Simulation summary

According to DFT-PBE, an atomically thin sheet of BiSb₃Se₂TeS₃ (remark: doubtful: it includes the strain energy of another functional's geometry) has an E_mix (reference: BiSb₃Se₂Te₄ and BiSb₃Se₂S₄ sheets of the same type) of 3.724 meV/atom.